When AuPbAs [P3m1] is calculated with HSE12s, the minimum optical phonon frequency ω_min at the Γ point (imaginary modes negative) is 41.48 cm⁻¹.

When Hf2Pd2LiAg [Amm2] is calculated with r2SCAN, the minimum optical phonon frequency ω_min at the Γ point (imaginary modes negative) is 28.05 cm⁻¹.

We ran r2SCAN on SnCd4Se5 [I-4] and found that its minimum optical phonon frequency ω_min at the Γ point (imaginary modes negative) is 36.99 cm⁻¹.

We ran SevenNet-l3i5 (machine-learned potential) on MnFeInGa [Pmmm] (-3% biaxial strain in the (010) plane, other dimensions held) (remark: doubtful: it relaxed to a cell whose proportions differ from the given one's by over 8%) and found that its minimum optical phonon frequency ω_min at the Γ point (imaginary modes negative) is 100.5 cm⁻¹.